First-principles data

(11-20)-oriented ordered Hg0.5Zn0.5Se surface (P3m1), 6.2 Å film by GGA-PBE → E_vac − E_VBM 5.68 eV